| formula | symmetry | system | method | remark | result |
|---|---|---|---|---|---|
| W₂BaTeO₉ | P2₁ | substitutional K impurity at the Ba site (KBa), at the defect's most favorable μ limit | r2SCAN with HSE06 band edges | - | formation energy with Fermi level in mid gap 0.62 eV |
| Ba2LuOsO6 | Fm-3m | - | r2SCAN+SOC | - | orbital moments (spins along c, Os) -0.087 μB; orbital moments (spins along c, O) 0.009 μB; orbital moments (spins along [110], Os) -0.086 μB; orbital moments (spins along [110], O) 0.009 μB |
| Co₄LaCa | R3m | - | r2SCAN+SOC | - | magnetic anisotropy constant 0.68 MJ/m³; magnetic anisotropy energy 0.10 meV per magnetic atom; magnetic anisotropy field 2.9 T; magnetic hardness parameter 1.57; bound on the energy product 69 kJ/m³ |
| KTeF₆ | R3̄m | - | r2SCAN | - | calculated least direct gap 0.63 eV; calculated band gap with spin-orbit coupling 0.61 eV |
| AlAuLa₂ | P2₁/m | - | r2SCAN | - | field gradient Vzz (Au) 31.9 ×10²¹ V/m²; field gradient's asymmetry (Au) 0.77; quadrupole coupling size (Au) 423 MHz; highest NQR line (Au) 231 MHz |
| half-Heusler PtTiGe | F4̄3m | electron carriers | HSE06+SOC | - | highest power factor over relaxation time (300 K) 27 ×10¹⁰ W/(m K² s); highest power factor over relaxation time (600 K) 66 ×10¹⁰ W/(m K² s); highest power factor over relaxation time (900 K) 90 ×10¹⁰ W/(m K² s) |
| Bi₂Pb₄Te₂Se₅ | R3̄m | - | r2SCAN+rVV10 | - | field gradient Vzz (Bi) 0.006 ×10²¹ V/m²; quadrupole coupling size (Bi) 0.063 MHz; highest NQR line (Bi) 0.011 MHz |
| Al₃GaIrCa | Pmma | - | r2SCAN | - | field gradient Vzz (Ir) 6.86 ×10²¹ V/m²; field gradient's asymmetry (Ir) 0.53 |
| R3̄ CaSnO₃(011̄2)/R3̄ Ba₂BiSbO₆(0001) | - | - | r2SCAN+rVV10 with HSE06 band edges | this method missed its lab check | conduction offset (film less substrate) 0.34 eV |
| OsK₃N₃ | Cmcm | Mössbauer signal from 189Os nuclei | r2SCAN | - | quadrupole coupling (Os) 45.46 mm/s; field gradient Vzz (Os) 63.8 ×10²¹ V/m²; field gradient's asymmetry (Os) 0.17 |
| C₂₀H₂₂AuF₆N₂O₆Sb | P1̄ | - | r2SCAN+rVV10 | - | quadrupole coupling size (Au) 823 MHz; highest NQR line (Au) 414 MHz |
| rhombohedral barium titanate | R3m | Cu in an interstitial position (Cuᵢ) | r2SCAN with HSE06 band edges | further charges may be stable | transition level below conduction band (+2/+1) 1.33 eV |
| Bi₈AuIr₃ | R3̄ | - | r2SCAN+rVV10 | - | field gradient Vzz (Ir) -5.95 ×10²¹ V/m²; field gradient's asymmetry (Ir) 0.99; quadrupole coupling size (Ir) 117 MHz; highest NQR line (Ir) 67.5 MHz; field gradient Vzz (Au) 15.2 ×10²¹ V/m²; field gradient's asymmetry (Au) 0.00 |
| Sn₈Ba₃Li₄ | C2/m | electron carriers | HSE06+SOC | - | highest power factor over relaxation time (300 K) 7.6 ×10¹⁰ W/(m K² s) |
| MnAgAuGa | P-4m2 | - | r2SCAN+SOC | - | orbital moments (spins along c, Mn) 0.006 μB; orbital moments (spins along a, Mn) 0.005 μB |
| C₆H₁₀MnN₈O | P1̄ | - | r2SCAN+SOC | - | magnetic anisotropy constant 0.014 MJ/m³; magnetic anisotropy energy 0.022 meV per magnetic atom |
| WOs3 | P63/mmc | - | r2SCAN | - | field gradient Vzz (Os) -8.36 ×10²¹ V/m²; field gradient's asymmetry (Os) 0.34; quadrupole coupling size (Os) 174 MHz; highest NQR line (Os) 88.5 MHz |
| B2 TiCo | Pm-3m | - | rVV10 | - | spin moment of Ti 0.03 μB; spin moment of Co 0.97 μB |
| YAu3Zn9 | C2/m | - | r2SCAN | - | field gradient's asymmetry (Y) 0.00 |
| Pt₃RhCo₂ | Cmmm | - | r2SCAN | - | field gradient Vzz (Rh) -0.77 ×10²¹ V/m²; field gradient's asymmetry (Rh) 0.77 |
| triclinic ordered GeSe0.875S0.125 | P-1 | gadolinium atom occupying a germanium lattice site, 2i, frac. coords. 0.33 0.73 0.63, growth conditions minimizing the defect's E_form | r2SCAN+rVV10 with HSE06 band edges | further charges may be stable | formation energy with Fermi level at valence band top (charge +1) 0.66 eV; formation energy with Fermi level at valence band top (charge 0) 2.06 eV |
| MoY₆O₁₂ | R3̄ | substitutional Nb impurity at the Mo site (NbMo), at the defect's most favorable μ limit | r2SCAN with HSE06 band edges | - | formation energy with Fermi level in mid gap 0.17 eV |
| monolayer PbBi₂Te₄ stacked on monolayer BiClTe | - | - | r2SCAN+rVV10 with HSE06 band edges | - | electron barrier from the lower sheet into the upper -0.528 eV |
| SnSb2Te4 on Bi2Te2S | - | - | HSE06 with a spin-orbit shift | unreliable, as it has next to no gap | calculated lower sheet's gap 0.576 eV; calculated upper sheet's gap 0.585 eV |